Calculated properties

a collision-limit estimate on ωB97M(2)//PBE0-D3(BJ) run on gas-phase reaction SiH3(NCO) → SiH3 + NCO (remark: not checked against measurements) finished: log10 of an upper bound on the high-pressure rate constant in s⁻¹ (200 °C) = -36.2, log10 of an upper bound on the high-pressure rate constant in s⁻¹ (300 °C) = -26.7, log10 of an upper bound on the high-pressure rate constant in s⁻¹ (400 °C) = -20.1
a collision-limit estimate on r²SCAN-D4//PBE0-D3(BJ) run on gas-phase reaction Mo(NH2)5 → Mo(NH2)4 + NH2 (remark: not checked against measurements) finished: log10 of an upper bound on the high-pressure rate constant in s⁻¹ (200 °C) = -13.7, log10 of an upper bound on the high-pressure rate constant in s⁻¹ (300 °C) = -8.4, log10 of an upper bound on the high-pressure rate constant in s⁻¹ (400 °C) = -4.7
a collision-limit estimate on ωB97M-V//PBE0-D3(BJ) run on gas-phase reaction ZrF2(OH)2 → ZrF(OH)2 + F (remark: not checked against measurements) finished: log10 of an upper bound on the high-pressure rate constant in s⁻¹ (200 °C) = -54.9, log10 of an upper bound on the high-pressure rate constant in s⁻¹ (300 °C) = -42.4, log10 of an upper bound on the high-pressure rate constant in s⁻¹ (400 °C) = -33.7
a collision-limit estimate on ωB97M(2)//PBE0-D3(BJ) run on gas-phase reaction SeCl(NHMe) → SeCl + NHMe (remark: not checked against measurements) finished: log10 of an upper bound on the high-pressure rate constant in s⁻¹ (200 °C) = -9.9, log10 of an upper bound on the high-pressure rate constant in s⁻¹ (300 °C) = -5.1, log10 of an upper bound on the high-pressure rate constant in s⁻¹ (400 °C) = -1.7
a collision-limit estimate on PBE0-D3(BJ) run on gas-phase reaction HfCl2(OH)2 → HfCl2(OH) + OH (remark: not checked against measurements) finished: log10 of an upper bound on the high-pressure rate constant in s⁻¹ (200 °C) = -41.5, log10 of an upper bound on the high-pressure rate constant in s⁻¹ (300 °C) = -31.3, log10 of an upper bound on the high-pressure rate constant in s⁻¹ (400 °C) = -24.1
a collision-limit estimate on ωB97M-V//PBE0-D3(BJ) run on gas-phase reaction AlF3(PMe3) → AlF3 + PMe3 (remark: not checked against measurements) finished: log10 of an upper bound on the high-pressure rate constant in s⁻¹ (200 °C) = 2.0, log10 of an upper bound on the high-pressure rate constant in s⁻¹ (300 °C) = 4.8, log10 of an upper bound on the high-pressure rate constant in s⁻¹ (400 °C) = 6.7
a collision-limit estimate on ωB97M(2)//PBE0-D3(BJ) run on gas-phase reaction TiCp2(OH)2 → TiCp2(OH) + OH (remark: not checked against measurements) finished: log10 of an upper bound on the high-pressure rate constant in s⁻¹ (200 °C) = -18.2, log10 of an upper bound on the high-pressure rate constant in s⁻¹ (300 °C) = -11.8, log10 of an upper bound on the high-pressure rate constant in s⁻¹ (400 °C) = -7.3
a collision-limit estimate on ωB97M(2)//PBE0-D3(BJ) run on gas-phase reaction [InMe2I]2 → 2 InMe2I (remark: not checked against measurements) finished: log10 of an upper bound on the high-pressure rate constant in s⁻¹ (200 °C) = 6.3, log10 of an upper bound on the high-pressure rate constant in s⁻¹ (300 °C) = 8.6, log10 of an upper bound on the high-pressure rate constant in s⁻¹ (400 °C) = 10.2
a collision-limit estimate on r²SCAN-D4//PBE0-D3(BJ) run on the gas-phase reaction W(vtms)(CO)5 → W(CO)5 + SiMe3(vinyl), vtms: vinyltrimethylsilane (remark: not checked against measurements) finished: log10 of an upper bound on the high-pressure rate constant in s⁻¹ (200 °C) = 4.1, log10 of an upper bound on the high-pressure rate constant in s⁻¹ (300 °C) = 6.8, log10 of an upper bound on the high-pressure rate constant in s⁻¹ (400 °C) = 8.8
a collision-limit estimate on ωB97M-V//PBE0-D3(BJ) run on gas-phase reaction Mg(acac)2(NH3) → Mg(acac)2 + NH3, acac: acetylacetonato (remark: not checked against measurements) finished: log10 of an upper bound on the high-pressure rate constant in s⁻¹ (200 °C) = 10.3, log10 of an upper bound on the high-pressure rate constant in s⁻¹ (300 °C) = 11.3, log10 of an upper bound on the high-pressure rate constant in s⁻¹ (400 °C) = 12.0
a collision-limit estimate on ωB97M(2)//PBE0-D3(BJ) run on gas-phase reaction IrCp(CO)2 → IrCp(CO) + CO (remark: not checked against measurements; a ground state's spin is unsure) finished: log10 of an upper bound on the high-pressure rate constant in s⁻¹ (200 °C) = -14.1, log10 of an upper bound on the high-pressure rate constant in s⁻¹ (300 °C) = -8.4, log10 of an upper bound on the high-pressure rate constant in s⁻¹ (400 °C) = -4.4
a collision-limit estimate on ωB97M(2)//PBE0-D3(BJ) run on gas-phase reaction Ga(SiMe3)Cl2 → GaCl2 + SiMe3 (remark: not checked against measurements) finished: log10 of an upper bound on the high-pressure rate constant in s⁻¹ (200 °C) = -15.9, log10 of an upper bound on the high-pressure rate constant in s⁻¹ (300 °C) = -9.9, log10 of an upper bound on the high-pressure rate constant in s⁻¹ (400 °C) = -5.7
a collision-limit estimate on CCSD(T)//PBE0-D3(BJ) run on the gas-phase reaction AsMe2(NCO) → AsMe2 + NCO (remark: not checked against measurements) finished: log10 of an upper bound on the high-pressure rate constant in s⁻¹ (200 °C) = -18.8, log10 of an upper bound on the high-pressure rate constant in s⁻¹ (300 °C) = -12.3, log10 of an upper bound on the high-pressure rate constant in s⁻¹ (400 °C) = -7.8
a collision-limit estimate on PBE0-D3(BJ) run on gas-phase reaction TaCl3(NMe2)2 → TaCl2(NMe2)2 + Cl (remark: not checked against measurements) finished: log10 of an upper bound on the high-pressure rate constant in s⁻¹ (200 °C) = -24.2, log10 of an upper bound on the high-pressure rate constant in s⁻¹ (300 °C) = -17.1, log10 of an upper bound on the high-pressure rate constant in s⁻¹ (400 °C) = -12.1
a collision-limit estimate on ωB97M(2)//PBE0-D3(BJ) run on gas-phase reaction Zn(thd)2 → Zn(thd) + thd, thd: 2,2,6,6-tetramethyl-3,5-heptanedionato (remark: not checked against measurements) finished: log10 of an upper bound on the high-pressure rate constant in s⁻¹ (200 °C) = -25.4, log10 of an upper bound on the high-pressure rate constant in s⁻¹ (300 °C) = -17.1, log10 of an upper bound on the high-pressure rate constant in s⁻¹ (400 °C) = -11.2
a collision-limit estimate on ωB97M(2)//PBE0-D3(BJ) run on gas-phase reaction InMe2(NH2) → InMe(NH2) + Me (remark: not checked against measurements) finished: log10 of an upper bound on the high-pressure rate constant in s⁻¹ (200 °C) = -11.6, log10 of an upper bound on the high-pressure rate constant in s⁻¹ (300 °C) = -6.3, log10 of an upper bound on the high-pressure rate constant in s⁻¹ (400 °C) = -2.6
a collision-limit estimate on r²SCAN-D4//PBE0-D3(BJ) run on gas-phase reaction NbO(NMe2)3 → NbO(NMe2)2 + NMe2 (remark: not checked against measurements) finished: log10 of an upper bound on the high-pressure rate constant in s⁻¹ (200 °C) = -16.2, log10 of an upper bound on the high-pressure rate constant in s⁻¹ (300 °C) = -9.9, log10 of an upper bound on the high-pressure rate constant in s⁻¹ (400 °C) = -5.5
a collision-limit estimate on ωB97M-V//PBE0-D3(BJ) run on gas-phase reaction [Sc(SH)3]2 → 2 Sc(SH)3 (remark: not checked against measurements) finished: log10 of an upper bound on the high-pressure rate constant in s⁻¹ (200 °C) = -3.9, log10 of an upper bound on the high-pressure rate constant in s⁻¹ (300 °C) = 0.3, log10 of an upper bound on the high-pressure rate constant in s⁻¹ (400 °C) = 3.3
a collision-limit estimate on ωB97M-V//PBE0-D3(BJ) run on gas-phase reaction Sb(SH)3 → Sb(SH)2 + SH (remark: not checked against measurements) finished: log10 of an upper bound on the high-pressure rate constant in s⁻¹ (200 °C) = -9.7, log10 of an upper bound on the high-pressure rate constant in s⁻¹ (300 °C) = -4.9, log10 of an upper bound on the high-pressure rate constant in s⁻¹ (400 °C) = -1.6
a collision-limit estimate on ωB97M-V//PBE0-D3(BJ) run on the gas-phase reaction BCl3(NMe3) → BCl3 + NMe3 (remark: not checked against measurements) finished: log10 of an upper bound on the high-pressure rate constant in s⁻¹ (200 °C) = 4.8, log10 of an upper bound on the high-pressure rate constant in s⁻¹ (300 °C) = 7.3, log10 of an upper bound on the high-pressure rate constant in s⁻¹ (400 °C) = 9.0
a collision-limit estimate on CCSD(T)//PBE0-D3(BJ) run on gas-phase reaction ZnMeF → ZnMe + F (remark: not checked against measurements) finished: log10 of an upper bound on the high-pressure rate constant in s⁻¹ (200 °C) = -43.1, log10 of an upper bound on the high-pressure rate constant in s⁻¹ (300 °C) = -32.6, log10 of an upper bound on the high-pressure rate constant in s⁻¹ (400 °C) = -25.3
a collision-limit estimate on ωB97M-V//PBE0-D3(BJ) run on the gas-phase reaction GePh4 → GePh3 + Ph (remark: not checked against measurements) finished: log10 of an upper bound on the high-pressure rate constant in s⁻¹ (200 °C) = -21.4, log10 of an upper bound on the high-pressure rate constant in s⁻¹ (300 °C) = -14.0, log10 of an upper bound on the high-pressure rate constant in s⁻¹ (400 °C) = -8.9
a collision-limit estimate on ωB97M-V//PBE0-D3(BJ) run on gas-phase reaction Si(OMe)3(SH) → Si(OMe)3 + SH (remark: not checked against measurements) finished: log10 of an upper bound on the high-pressure rate constant in s⁻¹ (200 °C) = -27.9, log10 of an upper bound on the high-pressure rate constant in s⁻¹ (300 °C) = -19.9, log10 of an upper bound on the high-pressure rate constant in s⁻¹ (400 °C) = -14.3
a collision-limit estimate on PBE0-D3(BJ) run on the gas-phase reaction ReO3H → ReO3 + H (remark: not checked against measurements) finished: log10 of an upper bound on the high-pressure rate constant in s⁻¹ (200 °C) = -19.6, log10 of an upper bound on the high-pressure rate constant in s⁻¹ (300 °C) = -13.2, log10 of an upper bound on the high-pressure rate constant in s⁻¹ (400 °C) = -8.7